DFT results

| crystal | system | functional | remark | mean static relative permittivity | static dielectric constant along a | zero-frequency dielectric constant for E ∥ b | static permittivity parallel to the c axis |
|---|---|---|---|---|---|---|---|
| perovskite SrHfO3 with 1 Sc for Hf and 1 F for O in 8 formula units | lowest arrangement found, stress-free, space group P1, pseudocubic axes a ≤ b ≤ c, single domain at 0 K and fixed strain | DFT-LDA | the same calculation in r2SCAN+rVV10 missed its lab check | 25.7 | 27.1 | 25.0 | 25.0 |
| anatase TiO2 supercell of 12 formula units with 2 Ti replaced by Al and 1 O vacancy | P1, one SQS relaxed to σij = 0, ideal anatase frame with a ≤ b, single domain, 0 K, constant strain | r²SCAN+rVV10 with PBEsol's Born charges and ε∞ | this method missed its lab check | 30.3 | 31.0 | 39.4 | 20.6 |